DFT results

We ran PET-OMat-S (machine-learned potential) on a (100)-oriented surface of tetragonal Pt2Si (slab thickness = 6.0 Å) and found that its surface energy γ is 1.46 J m⁻².
We ran DFT-PBE on a (110)-oriented surface of chalcopyrite AgAlSe2 (slab thickness = 4.3 Å) and found that its surface energy γ is 0.26 J m⁻².
When a (010)-oriented surface of monoclinic AlGa5P6 (space group Cm, No. 8) (slab thickness = 11.7 Å) is calculated with revPBE+D3(BJ) (remark: doubtful: it includes the strain energy of another functional's geometry), the surface energy γ is 1.11 J m⁻².
We ran DFT-PBEsol on a (11-20)-oriented surface of rhombohedral BiSb (space group R3m, No. 160) (slab thickness = 13.3 Å) and found that its surface energy γ is 0.43 J m⁻².
When a (100)-oriented surface of tetragonal LiBeAs (space group P4/nmm, No. 129) (slab thickness = 5.6 Å) is calculated with DFT-PBE, the surface energy γ is 0.66 J m⁻².
When the (10-10) surface of hexagonal FeGe (space group P6/mmm) (11.5 Å film) is calculated with DFT-PBE, the surface energy γ is 1.34 J m⁻².
We ran SevenNet-l3i5 (machine-learned potential) on a (010)-oriented surface of orthorhombic ordered Ga0.5Al0.5Sb (space group Pmc21, No. 26) (slab thickness = 7.5 Å) and found that its surface energy γ is 0.45 J m⁻².
We ran MACE-MPA-0 (machine-learned potential) on the (100) surface of LaSi2NbO8 (space group I-4m2) (6.9 Å film) and found that its surface energy γ is 0.41 J m⁻².
When a (11-20)-oriented surface of rhombohedral ordered Mg0.5Cd0.5Te (space group R3m, No. 160) (slab thickness = 4.6 Å) is calculated with DFT-PBEsol, the surface energy γ is 0.28 J m⁻².
When a (001)-oriented surface of B1 CaO (slab thickness = 9.6 Å) is calculated with PBE+D3(BJ), the surface energy γ is 1.11 J m⁻². In the lab, CaO (Fm-3m) shows a mean surface energy of 1.31 J/m² (heat of solution).
We ran MEAM (force field) on a (0001)-oriented surface of hexagonal close-packed Pd (slab thickness = 13.9 Å) and found that its surface energy γ is 1.38 J m⁻². In the lab, Pd (fcc, Fm-3m) shows a mean surface energy of 2.1 J/m².
We ran DFT-PBEsol on a (100)-oriented surface of tetragonal Mn2Sb (space group P4/nmm, No. 129) (slab thickness = 9.7 Å) (remark: not the ground state) and found that its surface energy γ is 1.53 J m⁻².
When a (001)-oriented surface of rock-salt PbTe (space group Fm-3m, No. 225) (slab thickness = 12.9 Å) is calculated with DFT-r2SCAN, the surface energy γ is 0.19 J m⁻².
We ran SevenNet-0 (machine-learned potential) on a (11-20)-oriented surface of hexagonal AuAg (space group P-6m2, No. 187) (slab thickness = 7.3 Å) and found that its surface energy γ is 0.86 J m⁻².
When a (100)-oriented surface of orthorhombic ordered Si2.5Ge1.5C (space group Imm2, No. 44) (slab thickness = 5.2 Å) is calculated with DFT-PBEsol, the surface energy γ is 1.12 J m⁻².
When a (11-20)-oriented surface of trigonal VNbN2 (space group P3m1, No. 156) (slab thickness = 9.3 Å) is calculated with DFT-PBEsol (remark: doubtful: it includes the strain energy of another functional's geometry), the surface energy γ is 1.65 J m⁻².